Computed values

Q: What does HSE give for antisite B on the N sublattice (B_N) in hexagonal BN (at the measured lattice, charge -1, spin 1/2, about C3v symmetry, nucleus: B with 3 N at 1.45 Å, 2.87 Å from the atom with the most spin)?
A: The boron-11 quadrupole coupling constant (QCC) is 3.74 MHz, the asymmetry parameter of the electric-field-gradient (EFG) tensor is 0.00, the local spin population from Voronoi analysis is 0.021 electrons and the p contribution to the site's PAW-sphere spin magnetisation is -0.002 electrons.